formula & space group & case & method & remark & surface formation energy [J/m2] & measured \\
\hline
tetragonal TiTa2Ru3 (101) & P4/mmm & 8.7 Å thick & PET-OMat-S (machine-learned potential) & - & 2.54 & - \\
MoOSe & P213 & (001) surface, 11.1 Å film & DFT-PBE & doubtful: it includes the strain energy of another functional's geometry & -0.02 & - \\
orthorhombic MnVO4 (100) & Cmmm & 6.3 Å thick & DFT-PBEsol & - & 0.64 & - \\
rhombohedral YScAl2N4 (11-20) & R-3m & 6.2 Å thick & DFT-PBEsol & - & 2.08 & - \\
tetragonal ordered RbCl0.5Br0.5 (110) & P4/mmm & 14.5 Å thick & DFT-PBE & - & 0.15 & - \\
RuPt4 & Immm & (001) surface, 20.7 Å film & DFT-PBE & doubtful: it includes the strain energy of another functional's geometry & 1.68 & - \\
orthorhombic MgAg2 (001) & Cmcm & 4.8 Å thick & DFT-PBEsol & - & 0.90 & - \\
Na2MgPb & P63/mmc & (10-10) surface, 4.5 Å film & SevenNet-l3i5+D3(BJ) (machine-learned potential) & - & 0.54 & - \\
orthorhombic ordered PtGe0.5Si0.5 (010) & Pmc2_1 & 18.2 Å thick & DFT-PBE & - & 1.58 & - \\
tetragonal CoPtNi (110) & I4mm & 9.3 Å thick & DFT-PBEsol & - & 2.49 & - \\
tetragonal ZrTa2C3 (001) & I4/mmm & 6.8 Å thick & DFT-PBEsol & - & 1.90 & - \\
Th2CeO6 & Immm & (001) surface, 11.7 Å film & r²SCAN+D4 & - & 1.52 & - \\
Ni3Sn2Bi2 & C2/m & (001) surface, 10.4 Å film & DFT (LDA) & - & 0.81 & - \\
alpha-quartz SiO2 & P3221 & (0001) surface, 7.3 Å film & SevenNet-l3i5 (machine-learned potential) & - & 2.19 & SiO2 (quartz, P3121): mean surface energy 0.78 J/m² (powder) \\
tetragonal SrRu2As2 (100) & I4/mmm & 8.3 Å thick & MACE-MPA-0 (machine-learned potential) & - & 1.23 & - \\
hexagonal WRh3 (0001) & P6_3/mmc & 6.6 Å thick & DFT-PBEsol & doubtful: it includes the strain energy of another functional's geometry & 2.96 & - \\
orthorhombic Cd2ZnTe3 (010) & Imm2 & 20.2 Å thick & PET-OMAD-S (machine-learned potential) & - & 0.27 & - \\
alpha-Bi (11-20) & - & 11.5 Å thick & DFT-PBE & - & 0.35 & Bi (phase not stated): mean surface energy 0.55 J/m² (523 K) \\
orthorhombic CuAl4 (001) & Immm & 7.0 Å thick & EAM (force field) & - & 1.02 & - \\
monoclinic InAlGa2S6 (010) & Cm & 5.5 Å thick & PET-OMAD-S (machine-learned potential) & - & 0.35 & - \\
orthorhombic PtNiGe2 (010) & Pmc2_1 & 12.1 Å thick & DFT-PBEsol & - & 2.02 & - \\
trigonal Ca2PbF6 (10-10) & P-3m1 & 10.4 Å thick & SevenNet-0 (machine-learned potential) & - & 0.57 & - \\
rhombohedral ordered Mg0.5Cd0.5Se (11-20) & R3m & 4.3 Å thick & DFT-PBE & - & 0.29 & - \\
orthorhombic W2MoSi6 (001) & C222 & 6.6 Å thick & DFT-PBEsol & - & 2.34 & - \\